First-principles data

1. WRuO4 in P-421m, #113, N_O center (next to 2 Ru and 1 W), site fraction 1/16: LDA (remark: doubtful: it includes the strain energy of another functional's geometry) substitution energy 1.70 eV
2. In2SeS(100) slab in Pmn21, #31, 6.1-Å-thick slab: PBE surface energy 0.49 J/m²